ωB97X-D3(BJ) run on gaseous La(allyl)3⁻, doublet, anion of: tris(allyl)lanthanum finished: min. La-C distance (centre to ligand) = 2.731 Å, largest La–C separation between centre and ligand = 2.815 Å, smallest allyl-La-allyl angle = 118 degrees, largest allyl-La-allyl angle = 122 degrees